Compound & Symmetry & Theory & Compression modulus [GPa] \\
\hline
rhombohedral Al$_{2}$PSb & #166 & GGA-PBEsol & 83 \\
orthorhombic CdMg$_{3}$SeTe$_{3}$ & #38 & PBEsol+D3(BJ) & 43 \\
RbK2NaI4 & P2/m & HSE & 12 \\
tetragonal RuGe$_{2}$ & #140 & SevenNet-l3i5 (machine-learned potential) & 169 \\
tetragonal LaCuIrP$_{2}$ & #119 & HSE & 136 \\
zinc-blende GeC & F-43m & AFQMC & 189 \\
monoclinic Al$_{2}$AsPSe$_{8}$ & #5 & rVV10 & 21 \\
tetragonal TaNbPt$_{4}$Al$_{6}$ & #139 & GGA-PBEsol & 168 \\